First-principles data

Formula & System & Functional & Remark & Si 2p3/2 binding energy (referenced to the vacuum level of the adsorbate-free surface, calibrated to one measured line) [eV] & XPS chemical shift of Si 2p3/2 from the substrate component [eV] \\
\hline
bare (0001) face of beta-Si$_{3}$N$_{4}$ & surface Si atom (bonded to 3 N, and to Ru of the adsorbate; 0.2 Å below the adsorbate-free surface's top heavy atom) beside intact adsorbed RuCp2, surface coverage 0.67 nm⁻² & HSE06 ΔSCF on r2SCAN+rVV10 geometries & its lab check passed, but had no case like this; the surface is metastable, as it has a lower form; partly dissociated, with a bond stretched by over 18% & 106.45 & -0.36 \\